compound, system, method, remark, result
"BaTiO3 (perovskite, 8 f.u.) with N-for-O substitution (×2) and O vacancy (×1)", "lowest arrangement found, stress-free, space group P1", r2SCAN+rVV10, not checked against measurements, O-projected weight of the valence band edge 0.53; N-projected weight of the valence band edge 0.36; Ti-projected weight of the valence band edge 0.08; Ti-projected weight of the conduction band edge 0.92; O-projected weight of the conduction band edge 0.07
"Bi/Ta co-substituted rutile TiO2 (1 Bi and 1 Ta per 16 f.u., each replacing one Ti)", "lowest arrangement found, stress-free, space group P1", r2SCAN+rVV10, not checked against measurements; the rutile cell can't hold a distortion that may lower it, O-projected weight of the valence band edge 0.57; Bi-projected weight of the valence band edge 0.25; Ti-projected weight of the valence band edge 0.18; Ti-projected weight of the conduction band edge 0.88; O-projected weight of the conduction band edge 0.06; Ta-projected weight of the conduction band edge 0.06
Ruddlesden-Popper phase Ca5Sn4O13, "stress-free, space group Cmc21", r2SCAN+rVV10, not checked against measurements, O-projected weight of the valence band edge 0.93; O-projected weight of the conduction band edge 0.51; Sn-projected weight of the conduction band edge 0.39; Ca-projected weight of the conduction band edge 0.11
perovskite cell of 8 KTaO3 units with 1 of its potassium atoms replaced by sodium, "stress-free, space group Pm-3m", r2SCAN+rVV10, not checked against measurements, O-projected weight of the valence band edge 1; Ta-projected weight of the conduction band edge 0.94
a (110) superlattice of perovskite CaTiO3 and CaHfO3, "1 and 1 cation planes in turn, stress-free, space group P21/c", r2SCAN+rVV10, not checked against measurements, O-projected weight of the valence band edge 0.94; Ti-projected weight of the conduction band edge 0.80; Hf-projected weight of the conduction band edge 0.13; O-projected weight of the conduction band edge 0.05
Ruddlesden-Popper Sr4Ti3O10 supercell (2 f.u.) containing 1 La on the Sr sublattice and 1 Sc on the Ti sublattice, "lowest arrangement found, stress-free, space group P1", r2SCAN+rVV10, not checked against measurements; the Ruddlesden-Popper cell can't hold tilts that may lower it, O-projected weight of the valence band edge 0.95; Ti-projected weight of the conduction band edge 0.94
perovskite SrTiO3 with 2 Er for Ti and 1 O vacancy in 8 formula units, "lowest arrangement found, stress-free, space group P1", r2SCAN+rVV10, not checked against measurements; 4f levels left out, O-projected weight of the valence band edge 0.96; Ti-projected weight of the conduction band edge 0.83; O-projected weight of the conduction band edge 0.09; Er-projected weight of the conduction band edge 0.05
Ruddlesden-Popper phase Ba4Ti3O10, "(001) film at 0% biaxial strain, space group Fmm2", r2SCAN+rVV10, not checked against measurements, O-projected weight of the valence band edge 0.98; Ti-projected weight of the conduction band edge 0.90; O-projected weight of the conduction band edge 0.09
Ruddlesden-Popper phase Sr5Sn4O13, "stress-free, space group Cmc21", r2SCAN+rVV10, not checked against measurements, O-projected weight of the valence band edge 0.95; O-projected weight of the conduction band edge 0.48; Sn-projected weight of the conduction band edge 0.47; Sr-projected weight of the conduction band edge 0.06
perovskite cell of 8 SrTiO3 units with 4 of its strontium atoms replaced by barium, "one quasi-random cell, (111) film at -2% biaxial strain, space group Cc", r2SCAN+rVV10, not checked against measurements; for one orientation of the dopants, O-projected weight of the valence band edge 0.99; Ti-projected weight of the conduction band edge 0.93; O-projected weight of the conduction band edge 0.05
TiO2 in the rutile structure with 4 Sb in place of Ti and 1 vacant Ti site for every 12 formula units, "lowest arrangement found, stress-free, space group Pmm2", r2SCAN+rVV10, not checked against measurements; the rutile cell can't hold a distortion that may lower it, O-projected weight of the valence band edge 0.98; Ti-projected weight of the conduction band edge 0.73; O-projected weight of the conduction band edge 0.16; Sb-projected weight of the conduction band edge 0.11
perovskite cell of 8 PbTiO3 units with 1 of its titanium atoms replaced by zirconium, "stress-free, space group P4mm", r2SCAN+rVV10, not checked against measurements; functionals give different forms of the perovskite cell, O-projected weight of the valence band edge 0.66; Pb-projected weight of the valence band edge 0.33; Ti-projected weight of the conduction band edge 0.98
layered perovskite Sr4Ti3O10 (Ruddlesden-Popper type) with Hf occupying 2 of the Ti sites in every 2 formula units, "lowest arrangement found, stress-free, space group P21/c", r2SCAN+rVV10, not checked against measurements; the Ruddlesden-Popper cell can't hold tilts that may lower it; its symmetry isn't settled, O-projected weight of the valence band edge 0.93; Hf-projected weight of the valence band edge 0.05; Ti-projected weight of the conduction band edge 0.95
(111)-oriented BaTiO3/BaSnO3 perovskite superlattice, "3 and 1 cation planes in turn, stress-free, space group C2", r2SCAN+rVV10, not checked against measurements, O-projected weight of the valence band edge 0.99; Ti-projected weight of the conduction band edge 0.90; O-projected weight of the conduction band edge 0.07